{"compound": "gaseous Ru(Me-amd)2⁺", "system": "cation of: bis(N,N'-dimethylacetamidinato)ruthenium", "method": "ωB97M-V//ωB97X-D3(BJ)", "remark": "a ground state's spin is unsure", "ground-state multiplicity": 2}
{"compound": "Ru(EtCp)2 adsorbed on a free monolayer of MoS2", "system": "associative (non-dissociative) adsorption at 0.72 nm⁻²", "method": "RPBE-D3//r²SCAN+rVV10", "remark": "not checked against measurements", "E_ads (negative for stable adsorption) [eV]": -0.80}
{"compound": "Cu(111) (clean surface)", "system": "surface Cu atom (bonded to 9 Cu, and to C of the adsorbate; level with the adsorbate-free surface's top heavy atom; one of 3 alike) beside reacted COS (split into CO (on Cu) and S (on Cu)), adsorbed at a surface density of 1.14 × 10¹⁴ per cm²", "method": "PBEsol ΔSCF on r²SCAN+rVV10 geometries", "remark": "its lab check passed, but had no case like this; other products may be lower", "binding energy Eb of the copper 2p3/2 level with respect to the Fermi energy after calibration to one experimental line [eV]": 933.04, "ΔEB(Cu 2p3/2) relative to the substrate line [eV]": 0.23}
{"compound": "zinc selenide", "space_group": "F-43m", "system": "As_Se at the (111) intrinsic stacking fault, charge state -1", "method": "HSE06 on r²SCAN geometries", "remark": "not checked against measurements", "dopant segregation energy at the site closest to the fault plane, taken from the side of the polar fault with the lower dopant energy, negative values meaning segregation is favored [eV]": 0.020, "dopant segregation energy at the most favorable site near the fault, taken from the side of the polar fault with the lower dopant energy, negative values meaning segregation is favored [eV]": 0.002}
{"compound": "bare a-InGaZnO4", "system": "surface O atom (bonded to Ga, and to Si of the adsorbate; 0.2 Å above the adsorbate-free surface's top heavy atom) beside reacted SiH4 (split into SiH3 (on O) and H (on Ga)), adsorbed at a surface density of 0.86 × 10¹⁴ per cm²", "method": "r²SCAN ΔSCF on r²SCAN+rVV10 geometries", "remark": "its lab check passed, but had no case like this; one small patch, and a learned potential made the glass; other products may be lower", "O 1s XPS peak position on a binding-energy scale zeroed at the adsorbate-free surface's vacuum level and calibrated with one measured line [eV]": 536.42, "ΔEB(O 1s) relative to the substrate line [eV]": 0.39, "initial-state term of ΔEB(O 1s) relative to the substrate line [eV]": -0.66, "screening component of the substrate-referenced oxygen 1s binding-energy shift [eV]": 1.05}
{"compound": "gas-phase ion-pair formation e⁻ + InMe3(thf) → InMe3⁻ + THF⁺ + e⁻", "system": "thf: tetrahydrofuran", "method": "PBE0-D3(BJ)//ωB97X-D3(BJ)", "remark": "not checked against measurements", "thermodynamic threshold energy at 0 K [eV]": 9.35}
{"compound": "bare Mo(110)", "system": "surface Mo atom (bonded to 10 Mo, and to S of the adsorbate; 0.1 Å above the adsorbate-free surface's top heavy atom; one of 2 alike) beside intact adsorbed EtSH, coverage 0.89 per nm²", "method": "r²SCAN on r²SCAN+rVV10 geometries", "remark": "at best metastable, as a reacted form is lower", "ground-state Bader charge of Mo [e]": 0.12, "Mo Bader charge (core-hole state, incl. hole charge) [e]": -0.32}
{"compound": "Sb in place of one Si atom in the top plane of the Si-terminated MnP-type RhSi(011) surface", "system": "lattice parameters b < a < c", "method": "r²SCAN+rVV10 on rescaled rev-vdW-DF2 geometries", "remark": "the same calculation in rev-vdW-DF2 missed its lab check on pure metals", "substitution energy E_sub with SbH3 gas minus 3/2 H2 as the Sb reservoir and solid Si as the Si reservoir [eV]": -1.63, "E_seg (vs. equivalent site 4.2 Å deep, negative when this site is preferred) [eV]": -1.68}
{"compound": "magnesium oxide", "system": "C dopant on an O site, charge +3, spin 1/2, about Cs symmetry, nucleus: O with 1 C at 1.43 Å and 5 Mg at 2.11 to 2.41 Å, 1.43 Å from the atom with the most spin, mean of 2 alike", "method": "HSE06 hybrid DFT", "remark": "this charge is never the stable one", "p contribution to the site's PAW-sphere spin magnetisation [electrons]": 0.071}
{"compound": "reactant complex of the gas-phase reaction Si(CH3)3(N(CH3)2) + Si(NH2)(OSiH3)3 → Si(CH3)3(NH2) + Si(OSiH3)3(N(CH3)2)", "system": "singlet; second reactant: a molecular model of an amino group on oxide; surface modeled: silicon oxynitride", "method": "ωB97X-D3(BJ)", "Si-N distance (shorter bond that the reaction breaks) [Å]": 1.69, "Si-N Mayer bond order (shorter bond that the reaction breaks)": 1.36, "Si-N distance (longer bond that the reaction breaks) [Å]": 1.75, "Si-N Mayer bond order (longer bond that the reaction breaks)": 0.97, "silicon–nitrogen distance of the shorter bond formed during the reaction [angstrom]": 3.95, "Mayer bond order (MBO) of the shorter Si–N bond made in the reaction": 0.00}
{"compound": "CpH adsorbed on Ru(10-11)", "method": "rev-vdW-DF2", "remark": "this method missed its lab check on binding energies; some starts fell apart, so it may be short-lived", "harmonic Gibbs free energy of adsorption at 10 Pa and 200 °C [eV]": -1.42, "harmonic Gibbs free energy of adsorption at 10 Pa and 300 °C [eV]": -1.13, "harmonic Gibbs free energy of adsorption at 10 Pa and 400 °C [eV]": -0.85}
{"compound": "2H-MoTe2 (P63/mmc) with Nb on 12.5% of the Mo sites (1.6×10²¹ cm⁻³)", "system": "bulk layered crystal, periodic array of neutral dopants, at the undoped r2SCAN+rVV10 lattice, no spin-orbit coupling", "method": "TASK on r²SCAN+rVV10 geometries", "remark": "the same calculation in HSE06 missed its lab check; the sampled k-points may miss some valleys", "blue shift of the absorption edge of the undoped host at the same hole concentration in jellium [eV]": 0.212, "Drude effective mass of the pure host with as many valence-band holes on a homogeneous negative background [m_0]": 1.29, "unscreened plasmon energy of the undoped host at matched hole density in a homogeneous neutralizing background [eV]": 1.32}
{"compound": "β-Ga2O3 (C2/m) with Sb on 4.17% of the Ga sites (1.6×10²¹ cm⁻³)", "system": "periodic array of neutral dopants, site beside 6 O, at the undoped r2SCAN lattice, site symmetry m, no spin-orbit coupling", "method": "r2SCAN meta-GGA", "remark": "not checked against measurements; another form is close in energy, and other methods may prefer it", "Ev(doped) − Ev(undoped) for the lowest sublevel of the split edge [eV]": -0.068, "spectral weight of the lowest VBM-derived level [%]": 11, "energy shift upon doping of the second-lowest component of the split valence band maximum [eV]": -0.020, "weight of the second-lowest split VBM level in the spectral function [%]": 81}
{"compound": "*SiF3N(CH3)2 → *SiF2N(CH3)2 + *F on t-MoSi2(112) (tetragonal phase, Si-terminated)", "method": "harmonic transition-state theory on r²SCAN+rVV10//rev-vdW-DF2", "remark": "the same calculation in rev-vdW-DF2 missed its lab check on barriers", "log10(kf/s⁻¹) at 200 °C": 4.2, "log10(kf/s⁻¹) at 300 °C": 5.4, "log10(kf/s⁻¹) at 400 °C": 6.3, "lg(k_rev/s⁻¹) at 300 °C, site-normalised, unit coverages": -4.0, "reactive sticking coefficient at 300 °C (log10)": -4.6}
{"compound": "gas-phase dissociative ionization e⁻ + EtNH2 → CH3CHNH2 + H⁺ + 2 e⁻", "system": "parent molecule: ethylamine", "method": "r²SCAN-D4//ωB97X-D3(BJ)", "thermodynamic threshold energy at 0 K [eV]": 17.23}
{"compound": "beryllium oxide", "space_group": "P63mc", "system": "(10-10) inversion domain boundary with the IDB* structure", "method": "r2SCAN meta-GGA", "remark": "not checked against measurements", "fault energy per unit area [mJ/m²]": 215}
{"compound": "surface reaction CH3N(CH)N_ads → CH3NN_ads + CH_ads over Pt(111)", "method": "harmonic transition-state theory on rev-vdW-DF2", "remark": "this method missed its lab check on barriers", "log10(kf/s⁻¹) at 200 °C": 6.3, "log10(kf/s⁻¹) at 300 °C": 7.7, "log10(kf/s⁻¹) at 400 °C": 8.6, "lg(k_rev/s⁻¹) at 300 °C, site-normalised, unit coverages": -0.1}
{"compound": "Al-substituted SiGe (F-43m, 3.7% Al occupancy on the Si site, 8.7×10²⁰ cm⁻³)", "system": "ordered alloy, periodic dopants in charge state q = 0, undoped lattice parameters from r2SCAN", "method": "r2SCAN meta-GGA", "remark": "not checked against measurements", "average linear lattice expansion if the cell were free to relax [%]": 0.131, "(Δa/a)/N_dopant [Å3]": 1.51, "calculated ΔEg from dopant-induced strain only [eV]": 0.006}
{"compound": "silicon", "system": "N-vacancy complex, ground-state structure at each charge state q", "method": "DD-r²SCAN", "(+/0) thermodynamic transition level above the valence band edge [eV]": 0.17, "pressure coefficient of the (+1/0) charge transition level with respect to the valence band edge [meV/GPa]": -31, "pressure coefficient of EC − ε(+1/0) [meV/GPa]": 14}
{"compound": "C2H6 on hydroxylated wurtzite ZnO (10-10) with 3.0 on-top OH, 3.0 bridging OH and 3.0 co-adsorbed H2O molecules per nm²", "system": "associative (non-dissociative) adsorption at 0.75 nm⁻²", "method": "r²SCAN+rVV10", "remark": "not checked against measurements", "E_ads (negative for stable adsorption) [eV]": -0.30}
{"compound": "amorphous indium gallium zinc oxide with an atomic ratio of In:Ga:Zn = 3:1:2", "system": "O atom (bonded to 2 Ga and 1 Zn; to 1 In and 2 Ga without the defect; 4.00 Å from the defect) at interstitial H (charge +1; as a hydroxyl; nearest metals Zn at 2.3 Å, Zn at 2.4 Å, In at 2.6 Å, In at 2.6 Å and In at 2.8 Å)", "method": "HSE06 on r²SCAN geometries", "remark": "such values missed their lab check; a learned potential made the glass", "nuclear quadrupole coupling constant C_Q of ¹⁷O [MHz]": 4.36}
{"compound": "wurtzite Al0.75Sc0.25N with Gd on 16.7% of the cation sites", "system": "stress-free, one quasi-random Al28Sc12Gd8N48 cell", "method": "DFT (PBEsol)", "remark": "the same calculation in r2SCAN+rVV10 missed its lab check", "optical dielectric constant normal to the c-axis": 5.85, "ε∞ (E ∥ c)": 6.08}
{"compound": "monoclinic HfO2", "space_group": "P21/c", "system": "Al on Hf's site next to N on O's site, charge +3, spin 1/2, on the O site with 3 Hf at a mean 2.08 Å, about C1 symmetry, nucleus: N with 2 O at 1.30 to 1.35 Å, 1 Al at 1.92 Å and 1 Hf at 2.84 Å, part of the defect and with the most spin", "method": "PBEsol on HSE06 geometries", "¹⁴N isotropic hyperfine coupling constant [MHz]": 24.2, "¹⁴N anisotropic hyperfine constant b (A∥ = a + 2b) [MHz]": 29.8, "¹⁴N quadrupole coupling constant e²qQ/h [MHz]": 4.71, "site spin magnetisation (Voronoi-cell integration) [electrons]": 0.507}
{"compound": "chlorinated rutile TiO2(110), with 2.6 terminal Cl and 2.6 bridging Cl per nm²", "system": "surface Ti atom (bonded to 5 O; 2.7 Å below the surface's top heavy atom; one of 3 alike)", "method": "r²SCAN ΔSCF on r²SCAN+rVV10 geometries", "remark": "its lab check passed, but had no case like this; its calibration, in a metal, may not carry over; less sure for a transition metal in a compound", "Ti 2p3/2 ionization potential (IP, relative to vacuum, aligned to one experimental line) [eV]": 464.13}
{"compound": "isolated neutral Se–Tl diatomic system", "system": "different orbitals for different spins, lowest state found", "method": "scalar-relativistic Hartree-Fock", "remark": "unlike r2SCAN's", "net unpaired electron count at an internuclear distance of 0.4 Å": 3}
{"compound": "amorphous SiO2 with a surface Si-CH3 density of 4.1 nm⁻²", "system": "etch step (*O)3Si(CH3) + HF(g) + H2O(g) → (*O)2SiF(CH3) + *OH + H2O(g) (HF breaking the Si-O back bond, with H2O as the proton's relay), reacting Si initially has nearest neighbors O at 1.61, 1.64 and 1.66 Å and C at 1.84 Å and loses its bond to the one at 1.66 Å, 1.45 nm² cell", "method": "RPBE//r²SCAN+rVV10", "remark": "not checked against measurements; one patch of a glass that a learned potential made; one site of one small amorphous model", "co-adsorption energy of the two reactant molecules (negative if bound) [eV]": -0.43, "ΔE_rxn (separated reactants → separated products, best site found) [eV]": -1.70}
{"compound": "non-crystalline In-Zn oxide of metal composition In:Zn = 1:1", "system": "interstitial H (charge 0; as H on metal; nearest metals Zn at 1.8 Å, Zn at 1.8 Å, In at 2.9 Å, In at 3.0 Å and Zn at 3.2 Å)", "method": "r2SCAN meta-GGA", "remark": "not checked against measurements; a learned potential made the glass; the structure isn't a minimum in HSE06; this form is never the stable one in HSE06", "rms EPR linewidth ΔB_rms (whole pattern, In, Ga and H hyperfine structure) [mT]": 16.2, "standard deviation of the full EPR spectrum due to In, Ga and H hyperfine splittings excluding the largest-contributing nucleus [mT]": 9.4, "spin participation ratio (as a fraction of a cell of about 160 atoms)": 0.054}
{"compound": "the gas-phase dissociation ZrCl3(SMe) → ZrCl2(SMe) + Cl", "method": "CCSD(T)//ωB97X-D3(BJ)", "remark": "not checked against measurements", "BDE(0 K) [eV]": 5.00}
{"compound": "amorphous Al2O3 film surface with an areal OH density of 7.2/nm²", "system": "inhibitor layer of CF3COOH (bound by CF3COOH + OH* → C2O2F3* + H2O), cell footprint 1.11 nm²", "method": "ωB97M-V//r²SCAN+rVV10", "remark": "r2SCAN+rVV10 missed its lab check on layers' densities and losses; one patch of a glass that a learned potential made; the slab has a lower form", "stepwise reaction energy per added molecule for a coverage increase from 0 to 0.9 molecules/nm² [eV]": -1.08, "stepwise reaction energy per added molecule for a coverage increase from 0.9 to 1.8 molecules/nm² [eV]": -0.87, "stepwise reaction energy per added molecule for a coverage increase from 1.8 to 2.7 molecules/nm² [eV]": -0.36, "stepwise reaction energy per added molecule for a coverage increase from 2.7 to 3.6 molecules/nm² [eV]": -0.33, "stepwise reaction energy per added molecule for a coverage increase from 3.6 to 4.5 molecules/nm² [eV]": 0.05}
{"compound": "CH2CHCH(ads) → CHCHCH(ads) + H(ads) on Al-terminated θ-phase CuAl2(001)", "method": "rev-vdW-DF2", "remark": "this method missed its lab check", "activation barrier relative to the adsorbed reactant [eV]": 1.11}
{"compound": "cleavage of iodine from surface-bound SiICH2CHCH2, with SiCH2CHCH2 and I both staying adsorbed, on NiSi2(111) terminated by silicon", "method": "harmonic transition-state theory on RPBE//rev-vdW-DF2", "log10(kf/s⁻¹) at 200 °C": 10.2, "log10(kf/s⁻¹) at 300 °C": 10.6, "log10(kf/s⁻¹) at 400 °C": 10.8, "lg(k_rev/s⁻¹) at 300 °C, site-normalised, unit coverages": 10.2}
{"compound": "gaseous GeMeF2", "system": "name: difluoro(methyl)germanium", "method": "ωB97M-V//ωB97X-D3(BJ)", "Ge 4p character of the orbital vacated on vertical ionization [%]": 37, "Ge 4s character of the orbital vacated on vertical ionization [%]": 23, "F 2p character of the orbital vacated on vertical ionization [%]": 15, "C 2p character of the orbital vacated on vertical ionization [%]": 15, "vacated-MO fraction outside the free atoms' occupied AO shells (vertical ionization) [%]": 5, "RMS radius of the orbital vacated by vertical ionization [angstrom]": 1.7}